{"compound": "Pd7Ta6", "space_group": "R-3m, no. 166", "system": "using the Ta6Ni7 cell parameters", "method": "HSE06", "computed VBM–CBM gap [eV]": 0.00}
{"compound": "ordered Hf0.8Zr0.2S1.6Te0.4", "space_group": "C2/m, no. 12", "system": "under 1 GPa pressure", "method": "vdW-DF", "computed VBM–CBM gap [eV]": 0.00}
{"compound": "SeO2", "space_group": "Pmc2_1, no. 26", "system": "biaxial ε∥ = -2%, (010) plane", "method": "HSE06+D3", "computed VBM–CBM gap [eV]": 5.26}
{"compound": "MoV2CrO6", "space_group": "R3, no. 146", "system": "-2.4% biaxial strain in (0001), no Poisson relaxation", "method": "MS0", "remark": "doubtful", "computed VBM–CBM gap [eV]": 0.00}
{"compound": "C4H6Te2", "space_group": "Fdd2, no. 43", "method": "LAK", "computed VBM–CBM gap [eV]": 2.66}
{"compound": "B6P5As", "space_group": "Cm, no. 8", "system": "[001]–[010] shear strain: +3.38%", "method": "r2SCAN", "computed VBM–CBM gap [eV]": 1.05}
{"compound": "AlGa3N4", "space_group": "Pmm2", "method": "PBEsol", "computed VBM–CBM gap [eV]": 2.23, "experiment": "Al0.25Ga0.75N (alloy): optical gap 4.2 eV (film, nanostructure, 10 K, approximate absorption edge, waveguide layer in GaN quantum dot heterostructure, photoluminescence excitation)"}
{"compound": "Mo3S2Te4", "space_group": "P3m1, no. 156", "system": "under 4.5 GPa pressure", "method": "HSE06+D3(BJ)", "computed VBM–CBM gap [eV]": 0.00}
{"compound": "VGeO4", "space_group": "Pmmm, no. 47", "method": "PBEsol", "computed VBM–CBM gap [eV]": 0.00}
{"compound": "ZnS", "space_group": "P63mc", "system": "at 10 GPa", "method": "r2SCAN", "computed VBM–CBM gap [eV]": 3.22, "experiment": "ZnS (phase not stated) at ambient pressure: band gap 3.54 eV (bulk)"}
{"compound": "InFe4Ti", "space_group": "F-43m, no. 216", "system": "biaxial ε∥ = +0.8%, (111) plane", "method": "PBEsol+DMFT", "computed VBM–CBM gap [eV]": 0.00}
{"compound": "Sr2Ni2As2N", "space_group": "C2/m", "system": "+2% uniaxial strain along [001]", "method": "PBEsol", "computed VBM–CBM gap [eV]": 0.00}
{"compound": "chalcopyrite MgGeP2", "system": "biaxial ε∥ = +3%, (001) plane", "method": "HSE12", "computed VBM–CBM gap [eV]": 2.06, "experiment": "unstrained MgGeP2 (sphalerite, F-43m): band gap 2.0 eV"}
{"compound": "Mg2InN", "space_group": "R-3m", "method": "LDA+SOC", "computed VBM–CBM gap [eV]": 0.00}
{"compound": "Sn2MoS6", "space_group": "P-31m, no. 162", "method": "vdW-DF", "computed VBM–CBM gap [eV]": 0.00}
{"compound": "C22H24Se4", "space_group": "P-1, no. 2", "method": "LDA", "computed VBM–CBM gap [eV]": 1.32}